transition-state theory on rev-vdW-DF2//r²SCAN+rVV10 (no better than guessing on published processes) gives the initial uptake of bis(tert-butylimido)bis(dimethylamido)molybdenum after the inhibitor pyridine (100 Pa; a full layer wherever it stays) on bare (100) face of TiN vs. amorphous Al2O3 with 7.2 OH per nm² (precursor pressure at the surface 10 Pa) (remark: this method missed its lab check on sticking probabilities; first steps on ideal surfaces, not a film's selectivity; one patch of a glass that a learned potential made; the limits are for a further step that takes 1 s or no time; the slab has a lower form; this approach missed its lab check on selectivity; uptake on TiN(100) may be too low) a lower limit of log10 of the uptake rate on TiN(100) over that on Al2O3 at 250 °C of -46.3, a lower limit of log10 of the uptake rate on TiN(100) over that on Al2O3 at 350 °C of -39.1, an upper bound on log10(r_TiN(100)/r_Al2O3) at 250 °C of -45.0 and an upper bound on log10(r_TiN(100)/r_Al2O3) at 350 °C of -38.0.